* TiCuB (P-3m1): HISS computed band gap 0.00 eV
* LaYPd2 (No. 225): DFT-HSE06 computed band gap 0.00 eV
* Cd3Ga3Te2SeI3 (No. 157): ωB97X computed band gap 5.79 eV
* Ta2Pt3 (I4/mmm): r2SCAN+SOC computed band gap 0.00 eV
* Al3AsSb2 (No. 119), uniaxially strained by +1.5% along [001]: WC computed band gap 0.85 eV
* Na2BeS2 (No. 72): DFT-PBEsol computed band gap 3.45 eV
* chalcopyrite CuGaS2, -3% strain along the [110] axis, no transverse cell relaxation: DFT-HSE06 computed band gap 2.28 eV [lab value: unstrained CuGaS2 (chalcopyrite, I-42d): band gap = 2.53 eV (298 K, direct)]
* GeSeH2 (No. 8): DD-RSH-CAM computed band gap 3.21 eV
* ordered In0.8Ga0.2P (No. 82), uniaxially strained by -1.5% along [100]: N12-SX computed band gap 1.76 eV [lab value: unstrained In0.8Ga0.2P (alloy, F-43m): band gap = 1.54 eV (single crystal, 300 K, direct, absorption)]
* NbRhCo4 (No. 216): DFT-PBEsol computed band gap 0.00 eV
* Au2CdI4 (No. 121): DFT-HSE06 computed band gap 1.90 eV
* Sn3Pb3Si2 (No. 156), biaxial ε_∥ = +1%, (0001) plane: WC computed band gap 0.00 eV
* SnC2N2Se2 (No. 2), lattice parameters set to SnC2N2S2 values: DFT-HSE06 computed band gap 2.77 eV
* ordered In0.5Al0.5As0.75Sb0.25 (No. 160), uniaxially strained by +2% along [1-100]: HISS computed band gap 0.56 eV
* RbTl2InBr4 (No. 10): DFT-HSE06 computed band gap 2.67 eV
* Al2S2Se (No. 44): PBEsol+D3 computed band gap 1.17 eV